Within GGA-PBE, LuBi₂O₄Cl (P4/mmm) is found to have a wavenumber of the lowest-lying optical phonon at the Brillouin zone centre (negative if imaginary) of 53.31 cm^-1 and an average ε_∞ of 5.445.